r2SCAN meta-GGA gives orthorhombic SiOI2 [#33] a K0 of 5 GPa.
r2SCAN meta-GGA gives cubic GeS (germanium(II) sulfide) [#198] a K0 of 29 GPa. Experiment gives GeS (alpha-SnS type, Pnma) a bulk modulus of 40.7 GPa.
r2SCAN meta-GGA predicts that tetragonal Al6MoTi [#123] has a K0 of 134 GPa.
r2SCAN meta-GGA gives WFe3Pd4 [I4/mmm] a K0 of 196 GPa.
r²SCAN+rVV10 predicts that MgBe2WN4 [I-42m] has a K0 of 173 GPa.
r2SCAN meta-GGA predicts that monoclinic CsRbSc6In6N2O4F40 [#6] has a K0 of 44 GPa.
r2SCAN meta-GGA predicts that Heusler-type trimanganese silicide has a K0 of 194 GPa.
r2SCAN meta-GGA predicts that hexagonal HgTi3C2 [#194] has a K0 of 163 GPa.